* Ag2Au2Mg2ScZr (space group P-4m2, no. 115): r2SCAN N(EF) 0.60 per eV per atom
* Ru5Sc4Y (space group P4/mmm, no. 123): r2SCAN unscreened Drude ħω_p 6.80 eV, minimum principal-axis bare plasma energy ħω_p,min 6.04 eV, lowest plasmon frequency 11.16 eV, solar absorptance αs (opaque) 39 %, T_lum (film thickness 10 nm) 35 %, width of the hyperbolic region 0.00 eV
* In2Se6Ti3 (space group P-1, no. 2): r2SCAN net magnetization 0.00 μ_B/atom
* Ca2AtBr3 (space group R-3m): r2SCAN+rVV10 At 6p orbital occupancy per atom 5.6, mean energy of the filled astatine 6p states measured from the valence band edge -0.63 eV, Br 4p orbital occupancy per atom 5.7, mean energy of the filled bromine 4p states measured from the valence band edge -1.92 eV
* BiGeMg2 (space group R3m, no. 160): r2SCAN+rVV10 N(EF) 0.26 per eV per atom
* C18H24N6O6S2 (space group P-1, no. 2): r2SCAN+rVV10 elastic modulus c24 -1.6 GPa, elastic modulus c25 -1.7 GPa, elastic modulus c26 1.0 GPa, elastic modulus c34 0.1 GPa, elastic modulus c35 -3.7 GPa, elastic modulus c36 -0.4 GPa
* pyrochlore Hf2O7Y2: r2SCAN shear modulus of elasticity 103 GPa, Young's modulus E 260 GPa, ν 0.26, density 7.51 g/cm3, bulk modulus of elasticity 182 GPa, universal anisotropy factor AU 0.02
* Ag3Ba2O6Sr (space group P4/mmm, no. 123): r2SCAN principal component of the electric field gradient at the barium site 10.2 ×10²¹ V/m², η of the EFG at Ba 0.00, Ba quadrupolar coupling constant CQ (absolute value) 58.3 MHz, highest nuclear quadrupole resonance frequency of barium 29.2 MHz, principal component of the electric field gradient at the strontium site -3.69 ×10²¹ V/m², η of the EFG at Sr 0.00
* MnNb2Ru3 (space group P6_3/mmc, no. 194), Ru-99 Mossbauer data: r2SCAN Ru isomer shift δ (vs. Ru metal) 0.19 mm/s, electric quadrupole interaction parameter eQV_zz for ruthenium -0.29 mm/s, principal component of the electric field gradient at the ruthenium site -3.81 ×10²¹ V/m²
* CuMg3Pd2 (space group P4/mmm, no. 123): r2SCAN principal component of the electric field gradient at the palladium site 1.37 ×10²¹ V/m², η of the EFG at Pd 0.00, Pd quadrupolar coupling constant CQ (absolute value) 21.9 MHz, highest nuclear quadrupole resonance frequency of palladium 6.57 MHz, principal component of the electric field gradient at the copper site 0.07 ×10²¹ V/m², η of the EFG at Cu 0.00
* EuMgF4 (space group Cmcm): r2SCAN E_above_hull 54 meV/atom, cohesive energy 5.14 eV per atom, density 5.20 g/cm3 [experiment: density 5.21 g/cm³ (X-ray density, X-ray powder diffraction)]
* Cu2La2Zn15 (space group R-3m, no. 166): r2SCAN average volume of lanthanum atoms by Bader partitioning 22.2 Å^3, average volume of copper atoms by Bader partitioning 14.7 Å^3, average volume of zinc atoms by Bader partitioning 15.4 Å^3